Simulation summary

Formula	Symmetry	Functional	Remark	Result
K2CaSnS4	P2/m	DFT-PBEsol	-	reciprocal of the direction-averaged inverse hole effective mass 0.554 m₀; shear modulus (VRH average) 25.08 GPa; E_VRH 62.58 GPa; ν_H 0.248; polycrystalline longitudinal elastic wave velocity v_l 4.928 km/s
rhombohedral Rb4MgP2	R-3m, #166	DFT (r2SCAN)	-	reciprocal of the direction-averaged inverse hole effective mass 2.446 m₀
tetragonal EuSc2O4I	P4/mmm, #123	DFT (r2SCAN)	doubtful	reciprocal of the direction-averaged inverse hole effective mass 1.589 m₀
orthorhombic Rb2PdOSe	Imm2, #44	TASK	-	reciprocal of the direction-averaged inverse hole effective mass 1.589 m₀
monoclinic MgCdNb2S7	C2, #5	WC	doubtful: the gap is so narrow that the bands may be inverted	reciprocal of the direction-averaged inverse hole effective mass 0.500 m₀
trigonal CaPbSeO6	P312, #149	r2SCAN+rVV10	-	reciprocal of the direction-averaged inverse hole effective mass 4.467 m₀
monoclinic K2LiF3	C2/c, #15	HSEsol	doubtful	reciprocal of the direction-averaged inverse hole effective mass 2.476 m₀
rhombohedral YZnSbS	R-3m, #166	HLE17	-	reciprocal of the direction-averaged inverse hole effective mass 0.352 m₀
K2OsO2BrCl3	Fmm2	DFT (LDA)	doubtful	reciprocal of the direction-averaged inverse hole effective mass 1.732 m₀
monoclinic ordered Sn0.25Ge0.75Se	Cm, #8	r2SCAN+rVV10	-	reciprocal of the direction-averaged inverse hole effective mass 0.736 m₀; highest zone-center phonon frequency of the computed cell 246.5 1/cm; mixing enthalpy with respect to I4/m GeSe and I4/m SnSe 4.745 meV per atom
Al4P2BiSb	P-4m2	DFT (r2SCAN)	doubtful	reciprocal of the direction-averaged inverse hole effective mass 0.230 m₀
LiTiNO	Pmmn	OFR2	-	reciprocal of the direction-averaged inverse hole effective mass 0.369 m₀
rhombohedral In5GaNP4As	R3, #146	hybrid DFT (HSE06)	-	reciprocal of the direction-averaged inverse hole effective mass 0.195 m₀; mixing enthalpy with respect to R3 In6NP4As and R3 Ga6NP4As -15.99 meV per atom
rhombohedral NaLi2Sb	R3m, #160	DFT (LDA)	doubtful	reciprocal of the direction-averaged inverse hole effective mass 0.272 m₀
Ag2ZnSiSe4	I-4	rMS-RPBEl	doubtful	reciprocal of the direction-averaged inverse hole effective mass 0.406 m₀
tetragonal Ti2Pt2GaSb	I-42d, #122	DFT (LDA)	-	reciprocal of the direction-averaged inverse hole effective mass 0.889 m₀
rhombohedral HgGeCl6	R-3, #148	DFT-PBEsol	-	reciprocal of the direction-averaged inverse hole effective mass 1.447 m₀; shear modulus (VRH average) 5.39 GPa; E_VRH 15.12 GPa; elastic stiffness coefficient c11 32.60 GPa; elastic stiffness coefficient c12 18.38 GPa
rhombohedral MgSc2O4	R3m, #160	DFT (r2SCAN)	doubtful	reciprocal of the direction-averaged inverse hole effective mass 3.075 m₀
tetragonal AgAlSiS4	I-4, #82	DFT (r2SCAN)	-	reciprocal of the direction-averaged inverse hole effective mass 1.511 m₀
trigonal GaB2As2Sb	P3m1, #156	DFT-PBEsol	-	reciprocal of the direction-averaged inverse hole effective mass 0.171 m₀; shear modulus (VRH average) 69.49 GPa; E_VRH 167.8 GPa; elastic stiffness coefficient c11 191.9 GPa; elastic stiffness coefficient c12 45.26 GPa
rhombohedral MgZn6O7	R3m, #160	DFT (r2SCAN)	-	reciprocal of the direction-averaged inverse hole effective mass 0.714 m₀
tetragonal ordered PbS0.6Te0.4	I-4m2, #119	DFT (r2SCAN)	-	reciprocal of the direction-averaged inverse hole effective mass 0.342 m₀
monoclinic Sr2OBrI	C2/m, #12	AM05	doubtful	reciprocal of the direction-averaged inverse hole effective mass 3.470 m₀
monoclinic YAgSe2	C2/m, #12	r2SCAN+D3(BJ)-ATM	-	reciprocal of the direction-averaged inverse hole effective mass 0.396 m₀
tetragonal Rb2SBr4	I4/mmm, #139	r2SCAN+SOC	doubtful	reciprocal of the direction-averaged inverse hole effective mass 6.992 m₀
Ca2AlGaTa2O10	C2	r2SCAN+D3(BJ)	-	reciprocal of the direction-averaged inverse hole effective mass 2.426 m₀
Cu2CdGeS2Te2	Fmm2	hybrid DFT (HSE06)	doubtful	reciprocal of the direction-averaged inverse hole effective mass 0.298 m₀
monoclinic MgZnGe2O6	C2/c, #15	vdW-DF-cx	doubtful	reciprocal of the direction-averaged inverse hole effective mass 2.391 m₀
rhombohedral LiCa2AgBr6	R3, #146	PBEsol+D3(BJ)	doubtful	reciprocal of the direction-averaged inverse hole effective mass 2.715 m₀
rhombohedral ScNaSSe	R3m, #160	DFT (r2SCAN)	doubtful	reciprocal of the direction-averaged inverse hole effective mass 0.483 m₀
cubic LiHfPtGa	F-43m, #216	LAK	-	reciprocal of the direction-averaged inverse hole effective mass 0.518 m₀
monoclinic Y3BiS4Se2	Pm, #6	MGGAC	doubtful	reciprocal of the direction-averaged inverse hole effective mass 1.991 m₀